Simulation summary

Calculations on the (110) surface of Nb5Pd4Au (P4/mmm) (5.9 Å film) with r2SCAN yield a work function of 4.3 eV.